gaseous SiCl2(NMe3)⁺, doublet, cation of: dichloro(trimethylamine)silicon | ωB97X-D3(BJ) | Si Hirshfeld charge: 0.40 e | Hirshfeld partial charge on each chlorine atom: -0.01 e | Hirshfeld charge on the trimethylamine ligand: 0.61 e | unpaired spin population on silicon from Hirshfeld analysis: 0.67 | Hirshfeld spin density on each chlorine atom: 0.11 | Hirshfeld spin population on the trimethylamine ligand: 0.1
gaseous SiPh, name: phenylsilicon | ωB97X-D3(BJ) | Si Hirshfeld charge: 0.11 e | Hirshfeld charge on the phenyl ligand: -0.11 e | unpaired spin population on silicon from Hirshfeld analysis: 0.88 | Hirshfeld spin population on the phenyl ligand: 0.12
gaseous SiCpMe⁺, doublet, cation of: (cyclopentadienyl)(methyl)silicon | ωB97X-D3(BJ) | Si Hirshfeld charge: 0.45 e | cyclopentadienyl Hirshfeld charge q(Cp): 0.48 e | Hirshfeld charge of the methyl ligand: 0.08 e | unpaired spin population on silicon from Hirshfeld analysis: 0.55 | Hirshfeld spin on Cp: 0.23 | integrated Hirshfeld spin density on the methyl group: 0.22
gaseous SiH(NMe2)3, name: tris(dimethylamino)silane (3DMAS) | ωB97X-D3(BJ) | Si Hirshfeld charge: 0.42 e | Hirshfeld charge on the terminal H atom bonded to the central Si: -0.09 e | Hirshfeld charge on each NMe2 ligand: -0.11 e
gaseous SiH2(NsBu2)⁻, singlet, anion of: (di-sec-butylamido)dihydridosilicon | ωB97X-D3(BJ) | Si Hirshfeld charge: -0.19 e | Hirshfeld charge on each terminal H atom bonded to the central Si: -0.15 e | Hirshfeld charge on the di-sec-butylamido ligand: -0.51 e
gaseous SiMe(NEt2), name: (diethylamido)(methyl)silicon | ωB97X-D3(BJ) | Si Hirshfeld charge: 0.15 e | Hirshfeld charge of the methyl ligand: -0.12 e | Hirshfeld fragment charge q(NEt2): -0.04 e
gaseous Si(vinyl)⁻, triplet, anion of: vinylsilicon | ωB97X-D3(BJ) | Si Hirshfeld charge: -0.55 e | Hirshfeld charge on the vinyl group: -0.45 e | unpaired spin population on silicon from Hirshfeld analysis: 1.62 | Hirshfeld spin population on the ethenyl ligand: 0.39
gaseous SiH2(OH)2⁺, doublet, cation of: dihydroxysilane | ωB97X-D3(BJ) | Si Hirshfeld charge: 0.70 e | Hirshfeld charge on each terminal H atom bonded to the central Si: 0.12 e | Hirshfeld charge on each OH ligand: 0.03 e | unpaired spin population on silicon from Hirshfeld analysis: 0.23 | Hirshfeld spin population ρ_spin of each single-atom H substituent on the central Si: 0.3 | Hirshfeld spin population on each OH ligand: 0.08
gaseous SiF2I2, name: difluorodiiodosilane | ωB97X-D3(BJ) | Si Hirshfeld charge: 0.39 e | Hirshfeld partial charge on each fluorine atom: -0.18 e | Hirshfeld partial charge on each iodine atom: -0.02 e
gaseous SiH2Me2, name: dimethylsilane | ωB97X-D3(BJ) | Si Hirshfeld charge: 0.33 e | Hirshfeld charge on each terminal H atom bonded to the central Si: -0.08 e | charge per CH3 ligand (Hirshfeld): -0.08 e
gaseous Si(NEt2)⁺, singlet, cation of: (diethylamido)silicon | ωB97X-D3(BJ) | Si Hirshfeld charge: 0.58 e | Hirshfeld fragment charge q(NEt2): 0.42 e